DFT results

La2ScCrS6 [No. 14], at a temperature of 600 K | r2SCAN | median free path (heat carriers) 18 nm | median speed (heat carriers) 2.6 km/s | median lifetime (heat carriers) 6.4 ps